Simulation summary

Formula  Case  Theory  Remark  Change in the electron barrier on polarization switching (pointing away from the electrode minus toward it) [eV]
wurtzite Al₀.₆₇Sc₀.₃₃N(0001) capacitor with short-circuited Mo(110) electrodes  8 cation planes thick, ordered alloy with zigzag chains of the rarer cation, bcc Mo strained to fit the film, abrupt single-domain model, with Sc in place of all the outermost cations at its top interface, at the bottom electrode  PBEsol with a finer k-mesh on r2SCAN+rVV10 geometries  the same calculation in r2SCAN+rVV10 missed its lab check; carriers spilled into the film in r2SCAN+rVV10, so barriers and fields reflect a pinned band edge, not the interface; includes any change in the interface's bonding  -0.56
wurtzite Ga₀.₆₇Sc₀.₃₃N(0001) capacitor with short-circuited Au(111) electrodes  single-domain ordered-alloy slab with 8 cation planes, minority cations forming zigzag chains, fcc gold strained to fit the slab, atomically abrupt interfaces  PBEsol with a finer k-mesh on r2SCAN+rVV10 geometries  the same calculation in r2SCAN+rVV10 missed its lab check; includes any change in the interface's bonding  0.50